Computed values

## monoclinic HfO₂ (P2₁/c), O vacancy adjacent to an Al dopant on a Hf site, O site with Hf coordination number 3 and average bond distance 2.08 Å, supercell moment 1 μB for charge +2, 0 μB for charge +1, metastable atomic arrangement for charge +1
r2SCAN meta-GGA results
remark: one charge would lose its carrier to a band; the host also self-traps holes; such energies were too low in their lab check
vertical photoionization energy (hole release from charge +2): 1.34 eV